Calculated properties

[PBE0-D3(BJ)] gas-phase reaction GaMe3(NH3) → GaMe3 + NH3 (remark: this method missed its lab check): BDE_298 = 65.4 kJ/mol, ΔS_rxn at 298 K and 1 bar = 142 J/(mol K)
[r²SCAN-D4//PBE0-D3(BJ)] gas-phase reaction B(NEtMe)3 → B(NEtMe)2 + NEtMe (remark: not checked against measurements): BDE_298 = 413.3 kJ/mol
[CCSD(T)//PBE0-D3(BJ)] gas-phase reaction BiBr2 → BiBr + Br (remark: not checked against measurements; spin-orbit coupling is treated only roughly): BDE_298 = 204.1 kJ/mol
[ωB97M-V//PBE0-D3(BJ)] the gas-phase reaction Y(Me-amd)3 → Y(Me-amd)2 + Me-amd, Me-amd: N,N'-dimethylacetamidinato (remark: not checked against measurements): BDE_298 = 483.8 kJ/mol, Gibbs free energy of reaction at 298 K and 1 bar = 427 kJ/mol, Gibbs free energy of reaction at 500 K and 1 bar = 386 kJ/mol, Gibbs free energy of reaction at 700 K and 1 bar = 345 kJ/mol
[r²SCAN-D4//PBE0-D3(BJ)] gas-phase reaction W(OMe)6 → W(OMe)5 + OMe (remark: not checked against measurements): BDE_298 = 336.1 kJ/mol
[PBE0-D3(BJ)] gas-phase reaction ZrBr4 → ZrBr3 + Br (remark: not checked against measurements): BDE_298 = 405.1 kJ/mol, ΔS_rxn at 298 K and 1 bar = 148 J/(mol K)
[CCSD(T)//PBE0-D3(BJ)] gas-phase reaction SeH(OiPr) → SeH + OiPr (remark: not checked against measurements): BDE_298 = 222.7 kJ/mol
[CCSD(T)//PBE0-D3(BJ)] gas-phase reaction NiI → Ni + I (remark: spin-orbit coupling is treated only roughly; a ground state's spin is unsure): BDE_298 = 261.2 kJ/mol
[r²SCAN-D4//PBE0-D3(BJ)] gas-phase reaction Sr(dmamp)2 → Sr(dmamp) + dmamp, dmamp: 1-dimethylamino-2-methyl-2-propoxo (remark: not checked against measurements): BDE_298 = 386.8 kJ/mol
[r²SCAN-D4//PBE0-D3(BJ)] gas-phase reaction NHI2 → NHI + I (remark: not checked against measurements): BDE_298 = 117.3 kJ/mol
[ωB97M-V//PBE0-D3(BJ)] gas-phase reaction SnMe2(OH)2 → SnMe(OH)2 + Me: BDE_298 = 285.8 kJ/mol, Gibbs free energy of reaction at 298 K and 1 bar = 238 kJ/mol, Gibbs free energy of reaction at 500 K and 1 bar = 205 kJ/mol, Gibbs free energy of reaction at 700 K and 1 bar = 172 kJ/mol
[PBE0-D3(BJ)] gas-phase reaction BeBr2 → BeBr + Br (remark: not checked against measurements): BDE_298 = 458.1 kJ/mol, ΔS_rxn at 298 K and 1 bar = 130 J/(mol K)
[PBE0-D3(BJ)] the gas-phase reaction Y(hmds)3 → Y(hmds)2 + hmds, hmds: bis(trimethylsilyl)amido (remark: not checked against measurements; the functionals disagree widely): BDE_298 = 493.0 kJ/mol, ΔS_rxn at 298 K and 1 bar = 257 J/(mol K)
[ωB97M(2)//PBE0-D3(BJ)] the gas-phase reaction Si(NCO)(NMe2)3 → Si(NMe2)3 + NCO (remark: not checked against measurements): BDE_298 = 536.7 kJ/mol
[ωB97M(2)//PBE0-D3(BJ)] the gas-phase reaction TeCl(SMe) → TeCl + SMe (remark: not checked against measurements; spin-orbit coupling is treated only roughly): BDE_298 = 217.3 kJ/mol
[CCSD(T)//PBE0-D3(BJ)] the gas-phase reaction Cu(hfac)(NCMe) → Cu(hfac) + MeCN, NCMe: acetonitrile, hfac: hexafluoroacetylacetonato: BDE_298 = 136.7 kJ/mol